Formula  Case  Theory  Remark  Result
a-SiO2 with a surface OH coverage of 4.1 per nm²  methoxo(methyl)bis(methylcyclopentadienyl)hafnium adsorbed on a full inhibitor layer of bis(dimethylamino)dimethylsilane (bound by SiMe2(NMe2)2 + H* → SiC4H12N* + C2H7N; 2.1 per nm²), supercell area of 1.45 nm²  r2SCAN+rVV10  one patch of a glass that a learned potential made; the slab has a lower form  shortest distance from the molecule's H to the surface's O 2.36 Å; Hf height of the precursor above the pristine layer's top heavy atom 1.5 Å; net Bader charge on the adsorbed molecule 0.01 e
amorphous Si3N4 surface with 4.3 NH2 nm⁻² and 4.3 NH nm⁻²  H2 adsorbed on a full inhibitor layer of methanesulfonic acid (bound by MeSO3H + NH2* → CH3SO3* + NH3; 3.4 per nm²), supercell area of 1.16 nm²  r2SCAN+rVV10  one patch of a glass that a learned potential made; the slab has a lower form  shortest distance from the molecule's H to the surface's O 2.65 Å; net Bader charge on the adsorbed molecule 0.00 e